Computed values

| Compound | Theory | Al-C distance in the transition state (breaking bond) [Å] | C-H distance in the transition state (forming bond) [Å] | Magnitude of the transition state's imaginary frequency (rigid slab) [cm-1] | Net Bader charge on the adsorbate in the transition state [e] | Zero-point correction to the forward barrier [eV] |
|---|---|---|---|---|---|---|
| reaction Al(CH3CH(CH2)CH3)* + H* → Al* + CH3CH(CH3)CH3* on Al/Cu-terminated θ-CuAl2(101) | rev-vdW-DF2 | 2.19 | 1.56 | 1301 | 0.08 | -0.04 |